Calculated properties

crystal; space group; system; theory; lowest optical phonon at the zone centre (negative if imaginary) [cm⁻¹]; mean electronic relative permittivity; long-wavelength refractive index (mean over directions)
tetragonal ordered ZnSn0.5Si0.5N2; I-4, No. 82; (001) biaxial strain, ε∥ = +2%, ε⊥ = 0; DFT-PBEsol; 154.4; 6.516; 2.553